| crystal | case | theory | remark | result |
|---|---|---|---|---|
| hydroxylated wurtzite ZnO(10-10), with 3.0 terminal OH, 3.0 bridging OH and 3.0 H2O per nm² | Mo atom (in ClMoO2; bonded to 2 O and Cl, and to O of the surface) of reacted MoO2Cl2 (split into ClHMoO3 (with OH from the slab, with no bond to the surface) and Cl (on Zn)), coverage 0.75 per nm² | r2SCAN ΔSCF on r2SCAN+rVV10 geometries | not checked against measurements; other products may be lower; less sure, as electrons probably drifted into a level that the hole pulls down; less sure for a transition metal in a compound | Mo 3d5/2 core-level shift relative to Mo bonded to 2 O and 2 Cl in gas-phase MoO2Cl2 -2.39 eV; relaxation part of the Mo 3d5/2 XPS chemical shift relative to molybdenum bonded to 2 oxygen and 2 chlorine atoms in gas-phase MoO2Cl2 -1.43 eV |
| clean cubic TaN(100) in a distorted geometry | Mo atom (in Cl4MoO; bonded to O and 4 Cl, and to N and 2 Ta of the surface) of reacted MoOCl4 (split into Cl4Mo (on N and Ta) and O (on Ta)), adsorbed at an areal density of 0.65/nm² | PBEsol ΔSCF on r2SCAN+rVV10 geometries | not checked against measurements; the thin slab distorts; the surface is metastable, as it has a lower form; the slab is probably too thin, so it may be 0.4 eV off; other products may be lower; less sure for a transition metal in a compound | vacuum-referenced Mo 3d5/2 BE shift (WF of the adsorbate-free surface added) from Mo coordinated to O and 4 Cl in MoOCl4 vapor -7.59 eV |